Computed values

formula, symmetry, system, functional, result
Ba2Cu2STeSe, Cm, -1% biaxial strain in the (001) plane, TASK, calculated lowest direct bandgap 1.824 eV
MnV₃Se₈, P3̄m1, -, rVV10, calculated bandgap energy 0.00 eV